First-principles data

At the r²SCAN level, Nb2TiC2 (P4/mbm) shows an E_form of -0.5 eV per atom.
According to MACE-MPA-0 (machine-learned potential), NiAgCu4Co2 (Pmm2) has an E_form of 0.2 eV per atom.
According to r²SCAN, PuCs2O2F4 (C2/m) (remark: doubtful: it includes the strain energy of another functional's geometry) has an E_form of -3.2 eV per atom.
According to r²SCAN, Ta2CuCS2 (P3m1) has an E_form of -0.8 eV per atom.
According to r²SCAN, GaV2 (Cmcm) (remark: doubtful: the cells may differ in a second way, such as a distortion that only some of them made, so their differences needn't come from the stated change) has an E_form of -0.2 eV per atom.
According to PBEsol, AuNi3 (I4/mmm) has an E_form of 0.1 eV per atom.
At the LDA level, Pt5PdGe3 (Amm2) shows an E_form of -0.4 eV per atom.
At the r²SCAN level, Al4PtCo2 (Imm2) shows an E_form of -0.4 eV per atom.